Compound & System & Method & Remark & Initial-state O 1s binding energy relative to the average for oxygen in the defect-free film [eV] & O 1s binding energy shift without final-state effects, relative to the same atom in the absence of the defect [eV] \\
\hline
amorphous InGaZnO4 & O atom (bonded to 2 In and 1 Ga; 3.57 Å from the defect) at interstitial H (charge -1; as H on metal; nearest metals Zn at 1.6 Å, Ga at 1.8 Å, Ga at 2.7 Å, In at 3.1 Å and Ga at 3.3 Å) & DFT (r2SCAN) & not checked against measurements; a learned potential made the glass; usually not the lowest form at this charge; without the cell's charged background, about 0.2 eV higher per unit of positive charge; with the core hole its sign may differ & 0.34 & -0.09 \\